Calculated properties

[r2SCAN+U] TlV(SO₄)₂ (P-3, #147): sizes of spin moments (with spin-orbit coupling, V) = 1.57 μB, net spin moment (with spin-orbit coupling) = 2.00 μB per formula unit
[r²SCAN] Fe₁₄IrGe (Cmmm, #65): sizes of spin moments (with spin-orbit coupling, Ir) = 0.79 μB, net spin moment (with spin-orbit coupling) = 38.51 μB per formula unit
[r²SCAN] PbRhPuO₆ (P-31c, #163): sizes of spin moments (with spin-orbit coupling, Pu) = 1.23 μB
[r²SCAN] Mg4ZrPt5 (P4/mmm): sizes of spin moments (with spin-orbit coupling, Zr) = 0.23 μB
[r²SCAN] Ra₃Tc₂O₇ (I4/mmm, #139): sizes of spin moments (with spin-orbit coupling, Tc) = 1.52 μB
[r²SCAN] CrRh₁₂Ir₃ (P4/mmm, #123): sizes of spin moments (with spin-orbit coupling, Cr) = 2.70 μB, net spin moment (with spin-orbit coupling) = 1.30 μB per formula unit
[r²SCAN] Sr2MnRh4Sb3 (P-4m2): sizes of spin moments (with spin-orbit coupling, Mn) = 3.95 μB
[r2SCAN+rVV10] K2U2HfTe6 (C2/m): sizes of spin moments (with spin-orbit coupling, U) = 2.55 μB, sizes of spin moments (with spin-orbit coupling, Hf) = 0.16 μB, net spin moment (with spin-orbit coupling) = 5.78 μB per formula unit
[r2SCAN+U+rVV10] CsMn₂SbCl₈ (R32, #155): sizes of spin moments (with spin-orbit coupling, Mn) = 4.25 μB
[r²SCAN] Mn2Ir6B (Fm-3m): sizes of spin moments (with spin-orbit coupling, Mn) = 3.90 μB
[r²SCAN] Ti2PtAgAl2 (P-6m2): sizes of spin moments (with spin-orbit coupling, Ti) = 0.65 μB, net spin moment (with spin-orbit coupling) = 1.73 μB per formula unit
[r²SCAN] V₄Rh₅Pt₄ (I4/m, #87): sizes of spin moments (with spin-orbit coupling, V) = 0.77 μB, sizes of spin moments (with spin-orbit coupling, Rh) = 0.18 μB, net spin moment (with spin-orbit coupling) = 2.46 μB per formula unit
[r²SCAN] CoRh₂Te₂ (Ibam, #72): sizes of spin moments (with spin-orbit coupling, Co) = 1.10 μB
[r2SCAN+rVV10] PdTcI₆ (C2/m, #12): sizes of spin moments (with spin-orbit coupling, Tc) = 2.17 μB
[r²SCAN] RuRh₅Pt₆ (Immm, #71): sizes of spin moments (with spin-orbit coupling, Ru) = 0.96 μB
[r²SCAN] Pb₂ZnPuO₈ (C2/m, #12): sizes of spin moments (with spin-orbit coupling, Pu) = 1.64 μB